Simulation summary

A vacancy of In in bixbyite In2O3 (Ia-3) (charge +1, spin 1, on the In site with 6 O at a mean 2.19 Å, about C1 symmetry, nucleus: In with 6 O at 2.07 to 2.29 Å, 2.29 Å from the atom with the most spin) was studied in r²SCAN on HSE06 geometries (remark: a lower, rearranged state exists; the state is in doubt; the isotropic part lacks core polarization), where its A_iso(¹¹⁵In) equals -47.9 MHz and its anisotropic ¹¹⁵In hyperfine interaction constant b (A∥ = a + 2b) equals -0.62 MHz.